Calculated properties

Q: What does r²SCAN give for amorphous In38Zn34Ga28 oxide (remark: a learned potential made the glass)?
A: The static dielectric constant is 13.8.